RPBE//rev-vdW-DF2 run on *Mo(PF3)5 → *Mo(PF3)4 + *PF3 on the Si-terminated (110) facet of Mo3Si (remark: this method puts whole depositions too far uphill; a ligand is bound by another atom than usual) finished: reaction energy (each species adsorbed separately) = -1.93 eV
B2GP-PLYP-D3(BJ)//ωB97X-D3(BJ) run on electron attachment to an isolated Mo(CO)4(PF3) molecule with dissociation into neutral Mo(CO)4 and the PF3⁻ anion (remark: not checked against measurements) finished: thermochemical threshold energy at 0 K = 1.99 eV
r2SCAN+rVV10 run on amorphous form of HfF4, top Hf atom (originally bonded to 6 F) carrying 2 hfac (the surface has 2 F fewer), in-plane supercell area: 1.39 nm2 (remark: a state may be metastable; one site of one small amorphous model) finished: Bader charge of the Hf atom = 2.87 e, total Bader charge of the ligands = -1.28 e, outward displacement of the Hf atom = 0.33 Å, length of the Hf atom's shortest bond to the surface = 2.07 Å, number of the Hf atom's remaining bonds to the surface = 3
RPBE on r2SCAN+rVV10 geometries run on Ti single atom on pristine 1H-phase WSe2 monolayer, free-standing (remark: not checked against measurements; the highest hop lies on one face, not in the crossing; assumes that the spin changes freely; a lower state that displaces an atom of the sheet isn't counted) finished: barrier to pass through the sheet from its deepest site = 0.36 eV
DFT (LDA) run on zinc blende Ga0.75Sc0.25N doped with 50% Al on the cation sites, unstressed, disorder represented by a single Al24Sc12Ga12N48 quasirandom cell (remark: not checked against measurements) finished: energy relative to the wurtzite phase = 71.9 meV per formula unit
optB88-vdW on rev-vdW-DF2 geometries run on adsorbate-free monoclinic WO3(001) surface, ordered monolayer of the thiol C12H23F3S (R-SH → RS* + H*, R = 12,12,12-trifluorododecyl, H* on a surface anion), 3.69 molecules/nm², 2 per cell (remark: not checked against measurements; protons moved, so the layer isn't quite the equation's product) finished: reaction energy per molecule (from the uncoated surface and the gas, negative if favourable) = -2.37 eV
RPBE//rev-vdW-DF2 run on the reaction IrH(PF3)4* + H* → Ir(PF3)4* + H2* on Ir(111) (remark: this method puts whole depositions too far uphill) finished: reaction energy (each species adsorbed separately) = 1.41 eV
hybrid DFT (HSE06) run on ordered Hf0.5Zr0.5O2 (space group Pc, monoclinic), Ti replacing Hf (Ti_Hf), polar orthorhombic phase, Hf and Zr in alternate (001) planes, charge +1, spin 1/2, about C1 symmetry, nucleus: O with 1 Hf at 2.13 Å, 1 Ti at 2.14 Å, 1 O at 2.29 Å and 1 Zr at 2.29 Å, with the most spin (remark: a lower, rearranged state exists) finished: principal ¹⁷O hyperfine value (smallest in size) = 34.3 MHz, principal ¹⁷O hyperfine value (middle in size) = 36.6 MHz, principal ¹⁷O hyperfine value (largest in size) = -248 MHz, core-polarization part of the isotropic ¹⁷O hyperfine coupling = 82.1 MHz
LAK on r2SCAN geometries run on low-density a-InGaZnO4 (ρ = 4.75 g/cm³), O atom (bonded to 4 Zn; 3.56 Å from the defect) at interstitial H (charge -1; as a hydroxyl; nearest metals Zn at 2.6 Å, Zn at 2.6 Å, In at 2.7 Å, Ga at 2.8 Å and Ga at 3.1 Å) (remark: such values missed their lab check; a learned potential made the glass; metals trap two of the electrons, and in HSE06 such forms are almost never as stable as charge +1) finished: quadrupole coupling C_Q of ¹⁷O = -1.68 MHz
ωB97M-V without VV10//ωB97X-D3(BJ) run on gaseous GeH2(NH2)2, name: diaminogermane finished: dipole moment = 0.65 D
ωB97M-V//ωB97X-D3(BJ) run on the gas-phase ligand exchange WOCl4 + Al(CH3)3 → WO(CH3)Cl3 + Al(CH3)2Cl finished: Eckart tunneling factor at the highest transition state (100 °C) = 1, Eckart tunneling factor at the highest transition state (200 °C) = 1, Eckart tunneling factor at the highest transition state (300 °C) = 1, Eckart tunneling factor at the highest transition state (400 °C) = 1
r2SCAN+rVV10 on rev-vdW-DF2 geometries run on pristine Ag(111), ordered monolayer of the thiol C2H6S (R-SH → RS* + ½ H2, R = ethyl), 4.63 molecules/nm², 1 per cell (remark: not checked against measurements; without the metal adatoms that real thiolates bind) finished: reaction energy per molecule (from the uncoated surface and the gas, negative if favourable) = -0.96 eV
PBE0-D3(BJ)//ωB97X-D3(BJ) run on reaction AsH2(SH)(g) + e⁻ → AsH(SH)⁺(g) + H⁻(g) + e⁻ (remark: not checked against measurements) finished: thermochemical threshold energy at 0 K = 10.30 eV
PBEsol on HSE06 geometries run on α-quartz SiO2, F interstitial paired with B replacing Si (F_i–B_Si), charge -1, spin 1/2, about C1 symmetry, nucleus: Si with 1 F at 1.64 Å and 4 O at 1.64 to 1.85 Å, 1.66 Å from the atom with the most spin finished: net spin on the atom (in its Voronoi cell) = -0.006 electrons
DD-PBE0 run on diffusion of the O vacancy in bulk corundum Al2O3, net charge 0 e (remark: not checked against measurements; not relaxed in its magnetic state) finished: migration barrier = 4.92 eV
harmonic transition-state theory on RPBE//rev-vdW-DF2 run on elementary step CH2CHO* + O* → CH2CO* + OH* on Ru(0001) finished: log10 of the forward rate constant in s⁻¹ (200 °C, per site at unit coverages) = 0.3, log10 of the forward rate constant in s⁻¹ (300 °C, per site at unit coverages) = 2.6, log10 of the forward rate constant in s⁻¹ (400 °C, per site at unit coverages) = 4.2, log10 of the backward rate constant in s⁻¹ (300 °C, per site at unit coverages) = 4.8
ωB97M-V//ωB97X-D3(BJ) run on gas-phase ion-pair formation e⁻ + Zr(vinyl)Cl3 → ZrCl3⁻ + C2H3⁺ + e⁻ (remark: not checked against measurements; a ground state's spin is unsure) finished: thermochemical threshold energy at 0 K = 10.42 eV
DFT (r2SCAN) run on Al3Ta (space group I4/mmm), interstitial Ta, D022 structure (remark: this method missed its lab check on diffusion in compounds; its lowest form is Ta on Al's site plus Al interstitial) finished: migration barrier (in the basal plane) = 2.37 eV, activation energy of diffusion, formation plus migration (in the basal plane, stoichiometric crystal at 300 °C) = 7.83 eV, migration barrier counted from the lowest metastable state on its path (in the basal plane) = 1.74 eV, saddle-point energy relative to the unreconstructed defect (in the basal plane) = 0.60 eV, migration barrier (along c) = 2.50 eV, activation energy of diffusion, formation plus migration (along c, stoichiometric crystal at 300 °C) = 7.96 eV
CCSD(T)//ωB97X-D3(BJ) run on the gas-phase dissociation CrOBr → CrO + Br (remark: not checked against measurements; some of this molecule's thresholds have a large triples correction) finished: bond dissociation energy at 0 K = 3.86 eV
harmonic transition-state theory on rev-vdW-DF2 run on decomposition of chemisorbed or physisorbed C2H5 to surface-bound C2H4 and H on N/Ti-terminated TiN(100) (remark: this method missed its lab check on barriers) finished: log10 of the forward rate constant in s⁻¹ (200 °C) = 1.5, log10 of the forward rate constant in s⁻¹ (300 °C) = 3.5, log10 of the forward rate constant in s⁻¹ (400 °C) = 5.0, log10 of the backward rate constant in s⁻¹ (300 °C, per site at unit coverages) = 9.7
rev-vdW-DF2 run on single Zn impurity on a subsurface Ni site 4.0 Å deep in ferromagnetic Ni(111) (remark: this method missed its lab check on pure metals) finished: substitution energy (Zn taken from solid Zn, Ni returned to ferromagnetic solid Ni) = -0.39 eV
hybrid DFT (HSE06) run on wurtzite ZnO (space group P63mc), vacancy of O next to a vacancy of Zn, charge +1, spin 1/2, about C1 symmetry, nucleus: Zn with 4 O at 1.93 to 1.99 Å, 1.99 Å from the atom with the most spin (remark: the isotropic part lacks core polarization) finished: isotropic ⁶⁷Zn hyperfine coupling a = -20.3 MHz, axial ⁶⁷Zn hyperfine coupling b (A∥ = a + 2b) = -1.94 MHz
ωB97M-V/SMD//B3LYP-D4 with no outer waters run on the aqueous equilibrium [SbF4(OH)2]⁻ + HF ⇌ [SbF5(OH)]⁻ + H2O (remark: not checked against measurements, and ωB97M-V/SMD's mean absolute error on binding constants is 8.1 log units) finished: log10 of the equilibrium constant at 25 °C = 4.6, standard Gibbs energy of reaction at 25 °C = -26.3 kJ/mol
transition-state theory on ωB97M-V//r2SCAN+rVV10 run on a-Si3N4 with 4.3 NH2/nm² and 4.3 NH/nm², reaction CF3COOH → O2CCF3* + H* (opening one of the surface's Si-N bonds), at a gas pressure of 10 Pa, in a 1.16 nm² simulation cell (remark: r2SCAN+rVV10 missed its lab check on sticking probabilities; its edge-sharing tetrahedra may be unusually reactive; one patch of a glass that a learned potential made; the slab has a lower form; with estimated vibrations) finished: Arrhenius activation energy of the reaction from the adsorbed state (250 °C) = 0.03 eV, log10 of the rate constant of the reaction from the adsorbed state in s⁻¹ (250 °C) = 12.2, log10 of the reverse rate constant in s⁻¹ (250 °C) = 7.3, log10 of the forward rate per site in s⁻¹, ignoring the reverse reaction (250 °C) = 4.3
r2SCAN-D4//ωB97X-D3(BJ) run on addition MoO2F2(g) + SiH4(g) → MoH(O)(SiH3O)F2(g) (remark: not checked against measurements) finished: reaction enthalpy at 298 K = -38.0 kJ/mol
PBE0-D3(BJ)/SMD//B3LYP-D4 run on the aqueous oxidation of the Si-Si bond of SiF3-SiH3 (a cluster model of silicon) by HO2⁻, 3 further explicit waters, etchant at 1 mol/L, multistep oxidation (remark: this method missed its lab check) finished: Gibbs energy barrier at 25 °C (largest rise from the reactants or any minimum reached first) = 62.5 kJ/mol, log10 of the Eyring rate per bond in s⁻¹ (25 °C, 1 mol/L of etchant) = 1.8
r2SCAN-D4//ωB97X-D3(BJ) run on the gas-phase dissociative electron attachment e⁻ + RuOF → RuO + F⁻ (remark: not checked against measurements; a ground state's spin is unsure) finished: thermochemical threshold energy at 0 K = 1.21 eV
r2SCAN-D4/SMD//B3LYP-D4 run on the aqueous reaction CH3C(O)OOH + SiH3F → CH3COOH + SiH2F(OH), undissociated molecules at 1 mol/L in pure water, no explicit solvent (remark: checked against only a few measurements) finished: Gibbs energy of reaction at 25 °C = -434.2 kJ/mol
PBEsol ΔSCF on r2SCAN+rVV10 geometries run on OH-terminated amorphous HfO2 (6.7 OH nm⁻²), Cl atom (bonded to Si, and to Hf of the surface) of intact adsorbed SiMe3Cl, surface concentration Γ = 0.84 nm⁻² (remark: not checked against measurements; one small patch, and a learned potential made the glass) finished: core-level Cl 2p3/2 binding-energy shift (relative to Cl bonded to Si in gaseous SiMe3Cl) = -0.76 eV
rev-vdW-DF2 run on the reaction SiI3OC(CH3)(CHC(CH3)(O))* → acac* + SiI3* on Co/Si-terminated CoSi(100), acac: acetylacetonate (remark: this method missed its lab check; a lower, chelated state may have been missed; only an estimate, as no saddle converged; further bonds break past the saddle) finished: activation barrier from the adsorbed reactant = 0.61 eV
LAK on r2SCAN geometries run on amorphous Ga-Zn-O with Ga:Zn = 1:1, Ga atom (neighbours O at 1.81, 1.85, 1.91 and 1.94 Å; nearest metal Ga at 2.87 Å; 3.19 Å from the defect) at interstitial H (charge 0; as H on metal; nearest metals Zn at 1.8 Å, Zn at 1.9 Å, Ga at 2.5 Å, Ga at 3.2 Å and Zn at 3.5 Å) (remark: a learned potential made the glass; the structure isn't a minimum in HSE06; the isotropic part lacks core polarization; this form is never the stable one in HSE06) finished: isotropic ⁶⁹Ga hyperfine coupling = -31.5 MHz, principal ⁶⁹Ga hyperfine value (smallest in size) = -30.0 MHz, principal ⁶⁹Ga hyperfine value (middle in size) = -31.8 MHz, principal ⁶⁹Ga hyperfine value (largest in size) = -32.6 MHz
harmonic transition-state theory on optB88-vdW//rev-vdW-DF2 run on reaction Co(acac)* → Co(CH3C(O)CHC(CH2)O)* + H* on Al/Co-terminated CoAl(110), acac: acetylacetonate (remark: the same calculation in rev-vdW-DF2 missed its lab check on barriers; the program warned about an electronic state) finished: log10 of the forward rate constant in s⁻¹ (200 °C) = 5.8, log10 of the forward rate constant in s⁻¹ (300 °C) = 7.2, log10 of the forward rate constant in s⁻¹ (400 °C) = 8.2, log10 of the backward rate constant in s⁻¹ (300 °C, per site at unit coverages) = 3.3